Calculated properties

- Sn2S3Se (P-1, no. 2): rev-vdW-DF2 atomic volume 24.4 Å³ per atom
- CsNaPdSi2 (P-6m2): DFT-PBEsol atomic volume 35.7 Å³ per atom
- BaSrCuAsO (Pm), Pm order with 57% unlike pairs: DFT (r2SCAN) atomic volume 22.9 Å³ per atom
- MgZnSe2 (Pmm2, no. 25): hybrid DFT (HSE06) atomic volume 24.7 Å³ per atom
- Pb2SnS3 (Immm, no. 71), relaxed from the Imm2 structure: HISS atomic volume 25.9 Å³ per atom
- ScAl3N4 (Amm2, no. 38), ordered C2 structure: DFT (r2SCAN) atomic volume 11.4 Å³ per atom
- TaRuFeAl (F-43m, no. 216): MACE-MPA-0 (machine-learned potential) atomic volume 14.0 Å³ per atom
- Au3Pd7 (C2/m): DFT-PBEsol atomic volume 15.3 Å³ per atom
- KNiO6I (P312, no. 149): DFT-PBEsol atomic volume 14.4 Å³ per atom
- HfTaMo2Ge2 (P4mm, no. 99): PET-OMAD-S (machine-learned potential) atomic volume 16.4 Å³ per atom
- Ba2TiSTe2Se (Immm, no. 71): DFT (r2SCAN) atomic volume 30.8 Å³ per atom
- Ga3BAs4 (Cm, no. 8): AM05 atomic volume 20.2 Å³ per atom